At the r²SCAN+rVV10 level, triclinic C$_{12}$H$_{4}$I$_{4}$O$_{2}$S$_{4}$ [#2] (+1% equibiaxial strain in (100)) shows a theoretical band gap E$_{g}$ of 0.00 eV.
At the r2SCAN meta-GGA level, β-Ga$_{2}$Se$_{3}$ [#9] ([010] axis strained uniaxially by -0.5%) shows a theoretical band gap E$_{g}$ of 1.60 eV. In the lab, unstrained Ga2Se3 (β, Cc) shows a band gap of 1.98 eV (300 K, indirect, optical absorption).